elpasolite Cs2KGdCl6 | r2SCAN+rVV10 | highest nuclear quadrupole resonance frequency of chlorine: 1.59 MHz
orthorhombic K2LiScP2 in Ibam | r2SCAN+rVV10 | electron effective mass along c: 0.93 m_e | electron effective mass along [100]: 2.0 m_e | electron effective mass me* along the b direction: 12 m_e